Simulation summary

Fe₆CoAl (R3̄m) | r²SCAN | shear modulus: 92 GPa | Young's modulus: 234 GPa
Ba2AgO3 (Immm) | r²SCAN | shear modulus: 40 GPa | Young's modulus: 103 GPa
PbTiO₄ (I4₁md) | r2SCAN+U | shear modulus: 67 GPa | Young's modulus: 179 GPa
Co₃Al₂Sn₂ (Immm) | r²SCAN | shear modulus: 79 GPa | Young's modulus: 201 GPa